DFT results

crystal	space group	system	functional	remark	result	measured
AlGa₄As₅	I4̄	-	WC	-	mean atomic volume 23 Å3/atom	-
Fe₂Co₃Ni₃	Pmmm	+2.4% uniaxial strain along [100]	DFT-PBE	-	net magnetization 1.5 μB/atom	-
Li₄ClI₃	Cm	at 0.5 GPa	HSE06@PBE	-	calculated band-gap energy 5.2 eV	-
AgMnTlO3	Pnma	-	PBE+U	-	mean atomic volume 18 Å3/atom	-
NiAs-type chromium(II) telluride	-	-	DFT-PBEsol	-	N(E) within ~0.2 eV of EF 0.545 states/eV per atom; DOS spin polarization near EF 45.61 %; largest local spin magnetic moment μ_spin 3.707 Bohr magnetons	ordered moment = 2.45 μB (NiAs type, for Cr)
In₂GaP₃	P3m1	-	DFT-PBE	-	θD from elastic constants 322.2 K	-
Zn2SSe	P3m1	+2.25% biaxial strain in the (0001) plane	DFT (r2SCAN)	-	mean atomic volume 22 Å3/atom	-
In2GaAl2Sb5	R3m	-	DFT-PBE	doubtful	Hill-averaged shear modulus GH 22.06 GPa; VRH-averaged elastic modulus E 56.44 GPa; C11 73.35 GPa; C12 31.83 GPa; C13 22.05 GPa; C33 85.12 GPa	-
Cd₂Zn₂S₃Se	P3m1	-	DFT-PBE	-	reciprocal of the direction-averaged inverse hole effective mass 0.406 m0	-
Hf₃Zr	Pmm2	-2.4% biaxial strain in the (010) plane	DFT-PBEsol	-	mean atomic volume 21 Å3/atom	-
CuBiH₄	Cmmm	-	DFT-PBE	doubtful	lattice parameter a 6.385 Å; lattice parameter b 7.161 Å	-
HfWO₅	I4mm	-	vdW-DF-cx	-	mean atomic volume 19 Å3/atom	-